Simulation summary

## the aqueous cleavage of the Ge-Ge bond of GeH2(GeH3)-GeH3 (a cluster model of germanium) by HF2⁻, no further explicit waters, etchant at 1 mol/L, direct path with no adduct
r2SCAN-D4/SMD//B3LYP-D4 results
remark: this method missed its lab check; with so few waters the barrier may be far off; ωB97M-V's barriers for Ge and SiGe are far above those from measured etch rates
ΔG‡(25 °C, largest rise from reactants or any earlier minimum): 129.1 kJ/mol
common logarithm of the transition-state theory (TST) rate per bond per second in 1 molar etchant at 25 °C: -9.8

## the aqueous cleavage of the Sc-O bond of Sc(OH)2(H2O)-OSi(OH)3 (a cluster model of a silicate of Sc) by water, 3 further explicit waters, in pure water, hydrolysis
ωB97M-V/SMD//B3LYP-D4 results
remark: this method missed its lab check; the metal has fewer neighbors than in many solids, so may react far more easily than its film; the metal may hold too few waters; ωB97M-V's barriers on metals are below measured ones; forms with a further bridge, which can be much lower, were left out
ΔG‡(25 °C, largest rise from reactants or any earlier minimum): 55.0 kJ/mol
log10 of the reaction rate per bond in 1/s from the Eyring equation for pure water at 25 °C: 3.1

## the aqueous oxidation of the Si-Si bond of SiH(OH)2-SiH3 (a cluster model of silicon) by ClO⁻, 3 further explicit waters, etchant at 1 mol/L, multistep oxidation
LC-ωPBE-D3(BJ)/SMD//B3LYP-D4 results
remark: this method missed its lab check; only the oxidant's O transfer was searched, and its Cl transfer may be much faster
ΔG‡(25 °C, largest rise from reactants or any earlier minimum): 58.7 kJ/mol
common logarithm of the transition-state theory (TST) rate per bond per second in 1 molar etchant at 25 °C: 2.5

## the aqueous cleavage of the Zr-O bond of Zr(OH)3-OZr(OH)3 (a cluster model of ZrO2) by HF, 2 further explicit waters, etchant at 1 mol/L, an alternative to the lowest path found, a path on which the metal first binds the new group
LC-ωPBE-D3(BJ)/SMD//B3LYP-D4 results
remark: this method missed its lab check; the metal has fewer neighbors than in many solids, so may react far more easily than its film; the metal may hold too few waters; ωB97M-V's barriers on metals are below measured ones; forms with a further bridge, which can be much lower, were left out
ΔG‡(25 °C, largest rise from reactants or any earlier minimum): 49.7 kJ/mol

## Si(NH2)2(OH)-NH2 + 2 HF reaction in water (Si–N cleavage, silicon nitride cluster model), associative route in 1 M pre-associated etchant with 3 extra explicit solvent waters
PBE0-D3(BJ)/SMD//B3LYP-D4 results
remark: this method missed its lab check; ωB97M-V's Si-N barriers are far below those from measured etch rates
ΔG‡(25 °C, largest rise from reactants or any earlier minimum): 46.5 kJ/mol
log₁₀(k_TST/s⁻¹) per bond (25 °C, [preassociated etchant] = 1 M): 4.6

## cleavage by OH⁻ with N(CH3)4⁺ of the Si–O bond of Si(NH2)(OH)2–OSiH3, a silicon oxynitride cluster, in aqueous medium, with 3 extra waters treated explicitly, 1 mol L⁻¹ preassembled etchant, via an associative path other than the lowest path identified
PBE0-D3(BJ)/SMD//B3LYP-D4 results
remark: this method missed its lab check
ΔG‡(25 °C, largest rise from reactants or any earlier minimum): 67.4 kJ/mol

## Si–N bond cleavage in SiF3-N(CH3)2 (a cluster model of SiCN) by H3PO4 in aqueous solution, 3 added explicit waters, c(etchant) = 1 mol/L, along the associative path
LC-ωPBE-D3(BJ)/SMD//B3LYP-D4 results
remark: this method missed its lab check; another path, with a much lower barrier, may be taken instead; rough, as its top isn't a saddle; ωB97M-V's Si-N barriers are far below those from measured etch rates
ΔG‡(25 °C, largest rise from reactants or any earlier minimum): 71.3 kJ/mol
common logarithm of the transition-state theory (TST) rate per bond per second in 1 molar etchant at 25 °C: 0.3

## aqueous-phase scission of the silicon–oxygen bond in Si(OH)2F-OSi(OH)3 (a molecular model for SiO2) by the F⁻ ion, 2 added explicit waters, c(etchant) = 1 mol/L, along the associative path
LC-ωPBE-D3(BJ)/SMD//B3LYP-D4 results
remark: this method missed its lab check
ΔG‡(25 °C, largest rise from reactants or any earlier minimum): 65.2 kJ/mol
common logarithm of the transition-state theory (TST) rate per bond per second in 1 molar etchant at 25 °C: 1.4